First-principles data

* C (Fd-3m), brittle cleavage on a (111) plane containing an interstitial lithium layer, 4.56 Li atoms/nm² (1 per 4 primitive surface cells), charge-neutral supercell, cleaved between atomic layers 1.54 Å apart: r2SCAN+rVV10 on r2SCAN geometries (remark: not checked against measurements; may depend on the slab's thickness; less certain, as the guest may lift the face's reconstruction) segregation energy per Li atom from the bulk to the relaxed fracture surface (negative for an embrittler) -8.20 eV, relative change in relaxed W_sep vs. the pure crystal -70.8 %, energy per unit cross-sectional area to cleave into two relaxed surfaces 2.47 J/m^2
* c-In2O3, complex formed by a vacant indium site and a tin substitutional on indium, 6-fold O-coordinated In site (mean distance 2.18 Å) and 6-fold O-coordinated In site (mean distance 2.19 Å), total magnetic moment 1 μB for q = +1 and 0 μB for q = 0: HISS (remark: one charge is never the lowest (negative U); such barriers missed their lab check, and real ones can be far lower) classical e⁻ capture barrier (CCD curve crossing, q_initial = +1) 0.03 eV, Marcus activation energy for electron capture by the defect in charge state +1 0.03 eV